Simulation summary

Formula  Case  Functional  Remark  Result
decomposition of adsorbed Ir(CH2CHCH2)(CO) to adsorbed Ir(CH2CHCH2) and adsorbed CO on the Ir(111) surface  -  optB88-vdW//rev-vdW-DF2  this method puts whole depositions too far uphill  reaction energy with each species adsorbed separately -0.18 eV
the reaction IrF* → Ir* + F* on Si-terminated IrSi(011) (axes b < a < c)  -  RPBE//rev-vdW-DF2  this method puts whole depositions too far uphill  reaction energy with each species adsorbed separately -0.99 eV
HfO2 with the monoclinic P21/c structure, Ca acceptors on 6.25% of the cation sublattice, O-site vacancies (3.12%) providing charge compensation  in-plane cell vectors of the polar phase's (001) plane scaled by +2% biaxial strain, own orientation of lowest energy, one special quasi-random Hf30Ca2O62 cell  r2SCAN+rVV10  -  mean Ca charge state from Bader partitioning, positive for electron loss 1.57 e; mean Hf charge state from Bader partitioning, positive for electron loss 2.72 e; mean O charge state from Bader partitioning, positive for electron loss -1.36 e
one O2 molecule on free-standing monolayer h-BN with a four-atom hole (one N and its three neighbours) whose 6 rim atoms are replaced by O  at the transition state for passing through  rev-vdW-DF2 on r2SCAN+rVV10 geometries  -  total magnetic moment 2 μ_B